First-principles data

a-HfO<sub>2</sub> with an OH site density of 6.7 sites/nm², reaction Hf(NMe2)4 → HfC8H24N4(H)* (in which the surface's O-H bond parts, with what it took from the surface in brackets; Hf(NMe2)4 = tetrakis(dimethylamido)hafnium) at a full inhibitor layer of benzotriazole (bound by benzotriazole + OH* → C6H4N3* + H2O; 4.2 per nm²), 1.19 nm² surface unit cell, gas-phase pressure of 10 Pa by transition-state theory on optB88-vdW//r2SCAN+rVV10 (remark: not checked against measurements; a product has no bond to the surface, and might desorb; includes a rearrangement of the surface; one patch of a glass that a learned potential made; other bonds change too; the inhibitors move aside, over an unknown barrier; with estimated vibrations) → log10 of the net turnover frequency in s⁻¹ at 150 °C, neglecting competing reactions -22.3, log10 of the net turnover frequency in s⁻¹ at 250 °C, neglecting competing reactions -19.1, log10 of the net turnover frequency in s⁻¹ at 350 °C, neglecting competing reactions -16.9